First-principles data

r2SCAN run on ZrMnZn4 [F-43m] finished: average volume per atom = 15.1 Å3/atom
LDA run on MoPt3 [#123] finished: average volume per atom = 14.7 Å3/atom